DFT results

crystal & system & theory & remark & ΔE$_B$(Ga 1s, initial state) with respect to the pristine-film Ga average [eV] & initial-state Ga 1s core-level binding energy shift relative to the same atom in the defect-free structure [eV] \\
\hline
amorphous gallium zinc oxide with an atomic Ga:Zn ratio of 5:1 & Ga atom (bonded to 4 O; 3.77 Å from the defect) at an O vacancy (charge +2; the missing O was bonded to 3 Ga; nearest metals Ga at 1.8 Å, Ga at 2.4 Å, Ga at 2.6 Å, Ga at 2.9 Å and Ga at 3.3 Å) & r2SCAN & not checked against measurements; a learned potential made the glass; includes a lasting rearrangement of the glass; without the cell's charged background, about 0.2 eV higher per unit of positive charge; with the core hole its sign may differ & 0.01 & -0.23 \\
amorphous indium gallium oxide with an atomic In:Ga ratio of 1:5 & Ga atom (neighbours O at 1.84, 1.85 and 1.87 Å; H at 1.58 Å; nearest metal Ga at 2.90 Å; 1.58 Å from the defect) at an O vacancy with one H 3.0 Å away (charge -1; as H on metal; the missing O was bonded to 3 Ga; the metals nearest to the vacant site are Ga at 1.4 Å, Ga at 1.7 Å, Ga at 2.2 Å, Ga at 3.5 Å and Ga at 3.5 Å) & r2SCAN & not checked against measurements; a learned potential made the glass; metals trap two of the electrons, and in HSE06 such forms are almost never as stable as charge +1; includes a lasting rearrangement of the glass; without the cell's charged background, about 0.2 eV higher per unit of positive charge; with the core hole its sign may differ & 0.09 & -0.21 \\
amorphous Ga$_2$O$_3$ (a-Ga$_2$O$_3$) & Ga atom (neighbours O at 1.84, 1.87, 1.95 and 2.31 Å; H at 1.67 Å; nearest metal Ga at 3.15 Å; 1.67 Å from the defect) at an O vacancy holding one H (charge +1; as H on metal; the missing O was bonded to 3 Ga; nearest metals Ga at 1.7 Å, Ga at 2.1 Å, Ga at 2.3 Å, Ga at 3.3 Å and Ga at 3.3 Å) & r2SCAN & not checked against measurements; a learned potential made the glass; without the cell's charged background, about 0.2 eV higher per unit of positive charge; with the core hole its sign may differ & 0.41 & 0.15 \\
amorphous InGaZnO_x (In/Ga/Zn molar ratio 2/3/1) & Ga atom (neighbours O at 1.82, 1.91 and 1.92 Å; H at 1.61 Å; nearest metal Ga at 2.87 Å; 1.62 Å from the defect) at an O vacancy holding one H (charge +1; as H on metal; the missing O was bonded to 2 Ga and 1 Zn; nearest metals Ga at 1.7 Å, Ga at 1.7 Å, Zn at 2.6 Å, Ga at 3.5 Å and Zn at 3.5 Å) & r2SCAN & not checked against measurements; a learned potential made the glass; includes a lasting rearrangement of the glass; without the cell's charged background, about 0.2 eV higher per unit of positive charge; with the core hole its sign may differ & 0.43 & 0.03 \\